Computed values

MnFePdNi (Pmm2), (110) surface, 8.5 Å film; GGA-PBEsol; surface formation energy 1.98 J/m^2
TaVTe5Se3 (P1); GGA-PBE; mean density of states in a window of roughly ±0.4 eV centred on EF 0.338 states/eV per atom; near-EF spin polarization -3.36 %; largest atomic spin magnetic moment 0.638 μ_B; ΔH_mix relative to TaVTe8 (P422) and TaVSe8 (P422) -5.329 meV/atom
ZrHfN2 (P4/mmm), (110) slab, 4.5 Å film; LDA (remark: doubtful: it includes the strain energy of another functional's geometry); surface formation energy 2.01 J/m^2
spinel ZnNi2O4; r²SCAN; mean density of states in a window of roughly ±0.4 eV centred on EF 0.451 states/eV per atom; near-EF spin polarization 99.98 %; largest atomic spin magnetic moment 0.949 μ_B